Calculated properties

| crystal | space group | case | theory | remark | isotropic hyperfine coupling constant of ¹⁷⁷Hf [MHz] | ¹⁷⁷Hf dipolar HFC A_dip (A∥ = A_iso + 2A_dip) [MHz] |
|---|---|---|---|---|---|---|
| monoclinic HfO2 | P2_1/c | S-Sn pair (S_O–Sn_Hf), charge +1, spin 1/2, on the O site with 3 Hf at a mean 2.08 Å, about C1 symmetry, nucleus: Hf with 6 O at 2.06 to 2.18 Å and 1 S at 2.48 Å, 2.48 Å from the atom with the most spin | DD-PBE0 on HSE06 geometries | this charge is never the stable one; the isotropic part lacks core polarization | -9.94 | -0.62 |